Computed values

AlLaO3 (Imma, no. 74), neutral La vacancy, 40-atom host supercell by PBEsol (remark: doubtful: the moment doesn't fit the electron count, so bands are partly filled on this k-mesh) => net spin magnetization integrated over the cell 0.818 μ_B, maximum local spin moment 0.038 μ_B
Zn2SSe (P-4m2, no. 115), neutral Zn vacancy, 32-atom host supercell by LDA (remark: doubtful: the moment doesn't fit the electron count, so bands are partly filled on this k-mesh) => net spin magnetization integrated over the cell 0.874 μ_B, maximum local spin moment 0.203 μ_B
Sn3SiC4 (P-43m, no. 215), P dopant on a Sn site, 1 in every 12 substituted by r²SCAN+D3(BJ) (remark: doubtful: the moment doesn't fit the electron count, so bands are partly filled on this k-mesh) => net spin magnetization integrated over the cell 0.619 μ_B, maximum local spin moment 0.036 μ_B
Mg2TiSiO6 (R3), neutral Mg-on-Ti antisite, 40-atom cell by PBEsol => net spin magnetization integrated over the cell 1.999 μ_B, maximum local spin moment 0.201 μ_B
ZrNCl (R-3m, no. 166), neutral N vacancy, 24-atom host supercell by PBE+D3(BJ) (remark: doubtful) => net spin magnetization integrated over the cell 0.077 μ_B, maximum local spin moment 0.009 μ_B
Cd3SeTe2 (Cm, no. 8), As dopant on a Se site, 1 in every 5 substituted by PBE (remark: doubtful) => net spin magnetization integrated over the cell 0.144 μ_B, maximum local spin moment 0.020 μ_B
ZrHfSi2O8 (I-4m2, no. 119), neutral H in an interstitial position, 36-atom host supercell by r²SCAN+D3(BJ) (remark: doubtful: the moment doesn't fit the electron count, so bands are partly filled on this k-mesh) => net spin magnetization integrated over the cell 0.895 μ_B, maximum local spin moment 0.306 μ_B
Al2ScN3 (P-3m1, no. 164), S dopant on a N site (next to 1 Al and 4 Sc), 1 in every 18 substituted by SCAN (remark: doubtful: the moment doesn't fit the electron count, so bands are partly filled on this k-mesh) => net spin magnetization integrated over the cell 0.750 μ_B, maximum local spin moment 0.100 μ_B